{"compound": "AgIrPr2", "space_group": "P4/mmm, #123", "method": "r²SCAN", "remark": "4f levels left out", "calculated band gap [eV]": 0.00}
{"compound": "AlScMgCa2SiO8", "space_group": "P2_1/m, #11", "method": "HSE06", "calculated Eg^dir [eV]": 6.48}
{"compound": "BaMn2P2", "space_group": "I4/mmm", "method": "r²SCAN", "remark": "without LO-TO splitting", "highest Γ-point phonon frequency [1/cm]": 310}
{"compound": "Ir17Ru10", "space_group": "F-43m, #216", "method": "PBEsol", "bulk modulus B0 [GPa]": 372}
{"compound": "TlSi15As", "space_group": "P3m1, #156", "method": "r²SCAN", "theoretical density [g/cm³]": 3.19, "energy relative to competing phases [meV per atom]": 41, "cohesive energy [eV atom⁻¹]": 4.38, "electronic DOS g(EF) [per eV per atom]": 0.05}
{"compound": "Cs3SbSe3", "space_group": "P2_13, #198", "method": "HSE06", "calculated band gap [eV]": 3.09}
{"compound": "AlY4Se2", "space_group": "Cmcm, #63", "system": "neutral Se vacancy defect", "method": "r2SCAN+rVV10", "M_tot(with vacancy) − M_tot(pristine) [Bohr magnetons]": 0.00}
{"compound": "CoAcSi", "space_group": "P2_13, #198", "system": "(100) facet, no spin", "method": "r²SCAN", "E_vac − EF [eV]": 3.17}